First-principles data

Compound, Symmetry, Case, Method, Remark, Result
LuAl2, Fd-3m, point defect V_Al, PBEsol + transition-state theory with r²SCAN vibrations, the same calculation in r2SCAN missed its lab check on diffusion in compounds, log10 of the defect's own diffusion coefficient in cm²/s at 300 °C -8.1
AlZr, Cmcm, point defect Zr_i, PBEsol + transition-state theory with r²SCAN vibrations, the same calculation in r2SCAN missed its lab check on diffusion in compounds; its lowest form is Zr on Al's site plus Al interstitial, log10 of the defect's own diffusion coefficient in cm²/s at 300 °C (along b) -11.5
CoSi, P2_13, V_Co-V_Si divacancy, PBEsol + transition-state theory with r²SCAN vibrations, the same calculation in r2SCAN missed its lab check on diffusion in compounds; a lower path may exist, log10 of the defect's own diffusion coefficient in cm²/s at 300 °C -15.3
Si-site vacancy at the Pd-terminated surface of the Fe2P-type Pd2Si(10-11) slab, -, most stable bulk-truncated termination, PBEsol + transition-state theory with r²SCAN vibrations, "the same calculation in r2SCAN missed its lab check on pure metals' adatoms; the vibrations may not be converged with the k-points; a lower path may exist; a lower form of the defect may exist; the crystal distorts easily, so it may depend on the cell; may be far off, as the crystal is nearly unstable", "log10 of the defect's own diffusion coefficient in cm²/s at 300 °C (across [010]) -16.5; log10 of the surface mass-transport diffusivity δD in cm³/s at 100 °C (across [010], stoichiometric crystal) -38.5; log10 of the surface mass-transport diffusivity δD in cm³/s at 300 °C (across [010], stoichiometric crystal) -28.1; log10 of the surface mass-transport diffusivity δD in cm³/s at 400 °C (across [010], stoichiometric crystal) -25.2"
Pd2Al3, P-3m1, interstitial Al, RPBE + transition-state theory with r²SCAN vibrations, the same calculation in r2SCAN missed its lab check on diffusion in compounds, log10 of the defect's own diffusion coefficient in cm²/s at 300 °C (along c) -5.7
Al adatom on Al-terminated θ-CuAl2(211), -, most stable bulk-truncated termination, RPBE + transition-state theory with r²SCAN vibrations, the same calculation in r2SCAN missed its lab check on pure metals' adatoms; this ideal face wouldn't be stable in equilibrium, "log10 of the defect's own diffusion coefficient in cm²/s at 300 °C (along [-111]) -6.8; log10 of the surface mass-transport diffusivity δD in cm³/s at 100 °C (along [-111], stoichiometric crystal) -20.5; log10 of the surface mass-transport diffusivity δD in cm³/s at 300 °C (along [-111], stoichiometric crystal) -16.4; log10 of the surface mass-transport diffusivity δD in cm³/s at 400 °C (along [-111], stoichiometric crystal) -15.3"
Ta(ads) on the CuAl2-type Ta2Si(211) surface (Si termination), -, surface atoms displaced to the lowest-energy structure found in the as-cut cell, r²SCAN + transition-state theory with r²SCAN vibrations, this method missed its lab check on pure metals' adatoms; a lower path may exist; may include the magnetism of the slab's underside; uses lower magnetic states in which it wasn't relaxed; this form of the face wouldn't be stable in equilibrium, "log10 of the defect's own diffusion coefficient in cm²/s at 300 °C (across [-111]) -20.6; log10 of the surface mass-transport diffusivity δD in cm³/s at 100 °C (across [-111], stoichiometric crystal) -50.4; log10 of the surface mass-transport diffusivity δD in cm³/s at 300 °C (across [-111], stoichiometric crystal) -35.5; log10 of the surface mass-transport diffusivity δD in cm³/s at 400 °C (across [-111], stoichiometric crystal) -31.3"
V_Ti on the Si/Ti-terminated (001) surface of FeB-type TiSi, -, most stable bulk-truncated termination, PBEsol + transition-state theory with r²SCAN vibrations, the same calculation in r2SCAN missed its lab check on pure metals' adatoms; this ideal face wouldn't be stable in equilibrium, "log10 of the defect's own diffusion coefficient in cm²/s at 300 °C (along [010]) -17.1; log10 of the surface mass-transport diffusivity δD in cm³/s at 100 °C (along [010], stoichiometric crystal) -44.0; log10 of the surface mass-transport diffusivity δD in cm³/s at 300 °C (along [010], stoichiometric crystal) -31.7; log10 of the surface mass-transport diffusivity δD in cm³/s at 400 °C (along [010], stoichiometric crystal) -28.2"
single aluminum atom adsorbed on the Al/Cu-terminated (100) facet of C2/m-structured CuAl, -, "ideally cleaved surface, lowest-energy termination, cell angle β = 125°", r²SCAN + transition-state theory with r²SCAN vibrations, this method missed its lab check on pure metals' adatoms; this ideal face wouldn't be stable in equilibrium, "log10 of the defect's own diffusion coefficient in cm²/s at 300 °C (along [0-10]) -4.9; log10 of the surface mass-transport diffusivity δD in cm³/s at 100 °C (along [0-10], stoichiometric crystal) -19.2; log10 of the surface mass-transport diffusivity δD in cm³/s at 300 °C (along [0-10], stoichiometric crystal) -15.8; log10 of the surface mass-transport diffusivity δD in cm³/s at 400 °C (along [0-10], stoichiometric crystal) -14.9"
Al3V, I4/mmm, "Al vacancy, D022 structure", RPBE + transition-state theory with r²SCAN vibrations, the same calculation in r2SCAN missed its lab check on diffusion in compounds, log10 of the defect's own diffusion coefficient in cm²/s at 300 °C (in the basal plane) -7.8
ScSi, Cmcm, point defect V_Sc, RPBE + transition-state theory with r²SCAN vibrations, the same calculation in r2SCAN missed its lab check on diffusion in compounds, log10 of the defect's own diffusion coefficient in cm²/s at 300 °C (along c) -19.7
AlOs, Pm-3m, complex of one Os atom on an Al site and one Al vacancy, RPBE + transition-state theory with r²SCAN vibrations, the same calculation in r2SCAN missed its lab check on diffusion in compounds; its lowest form is Os vacancy plus 2 × Os on Al's site; a lower path may exist; uses lower magnetic states in which it wasn't relaxed, log10 of the defect's own diffusion coefficient in cm²/s at 300 °C -28.4